PbCs2I3Br in I4mm / r2SCAN+rVV10 / ΔH_f: -1.4 eV atom⁻¹
Sr2CoWO6 (strontium cobalt tungstate) in P-1 / r2SCAN+U / ΔH_f: -2.6 eV atom⁻¹
HgxZn1−xTe (x = 0.743) in F-43m, randomly substituted solid solution / r2SCAN+rVV10 / ΔH_f: -0.2 eV atom⁻¹
TlRb3O2 in Pmmn / r2SCAN+rVV10 / ΔH_f: -1.1 eV atom⁻¹
ZrC1−xNx (x = 0.767) in Fm-3m, randomly substituted solid solution / r²SCAN / ΔH_f: -1.8 eV atom⁻¹
VxHf1−xB2 (x = 0.5) in P6/mmm, randomly substituted solid solution / r²SCAN / ΔH_f: -0.8 eV atom⁻¹
Pb2SrO2Cl2 in C2/m / r2SCAN+rVV10 / ΔH_f: -2.0 eV atom⁻¹
GdBr2Cl in C2/m / r2SCAN+rVV10 / ΔH_f: -2.3 eV atom⁻¹
Ba3V0.2Nb1.8O8 in R-3m, random alloy / r²SCAN / ΔH_f: -3.2 eV atom⁻¹
PdTeSe4 in C2/m / r2SCAN+rVV10 / ΔH_f: -0.1 eV atom⁻¹
HgxGe1−xTe (x = 0.933) in F-43m, randomly substituted solid solution / r2SCAN+rVV10 / ΔH_f: -0.1 eV atom⁻¹
RhI2Cl in C2/m / r2SCAN+rVV10 / ΔH_f: -0.5 eV atom⁻¹
Sn2Sr3O7 in Cmcm / r²SCAN / ΔH_f: -2.6 eV atom⁻¹
Ti2BN in Cmcm / r²SCAN / ΔH_f: -1.4 eV atom⁻¹
Sr2IBr3 in R-3m / r2SCAN+rVV10 / ΔH_f: -2.3 eV atom⁻¹
CuAlxRh1−xO2 (x = 0.733) in R-3m, randomly substituted solid solution / r²SCAN / ΔH_f: -1.9 eV atom⁻¹
BaHfS3 in Pnma / r²SCAN / ΔH_f: -2.1 eV atom⁻¹
NpAsSe in P21/m / r²SCAN / ΔH_f: -1.5 eV atom⁻¹
Cs2BeF4 (cesium tetrafluoroberyllate) in P21/c / r²SCAN / ΔH_f: -3.3 eV atom⁻¹
trirutile iron tellurate / r2SCAN+U / ΔH_f: -1.5 eV atom⁻¹